DFT results

Cs2AgCd (R3m); vdW-DF3-opt2; density ρ: 3.95 g/cc; energy above the convex hull of competing phases: 5 meV/atom; total density of states (TDOS) at EF: 0.68 per eV per atom
ordered inverse spinel Mn₂TiO₄; Boltzmann equation in r²SCAN+U (remark: without scattering by spins); r2SCAN+U Boltzmann-transport phonon thermal conductivity anisotropy factor (highest/lowest direction) at T = 300 K: 1.05; lattice thermal conductivity along the least conductive direction at 300 K (BTE, r2SCAN+U): 6.95 W/(m K); average lattice thermal conductivity at 300 K from the Boltzmann transport equation with r2SCAN+U: 7.07 W/(m K); average lattice thermal conductivity at 300 K for a grain size of 50 nm (r2SCAN+U): 3.1 W/(m K)